compound, space group, case, method, computed smallest direct gap [eV]
monoclinic YHTeSe, Pm, -, M08-SO, 4.107
rhombohedral zinc zirconate, R-3, -, DFT (PBEsol), 3.971
cubic TiPdPb, F-43m, -, HSE06 hybrid DFT, 1.495
GaHI, Immm, -, HSE06 hybrid DFT, 2.612
triclinic Ge₃C₅, P1, -, r2SCAN meta-GGA, 1.229
Li6AsO5I, F-43m, -, DFT (PBEsol), 3.657
cubic Ba₃AsCl₃, Pm-3m, cell parameters taken from Sr₃AsCl₃, HSE06 hybrid DFT, 1.072
monoclinic CsK₃Au₂As₂, Pm, -, HSE06 hybrid DFT, 1.470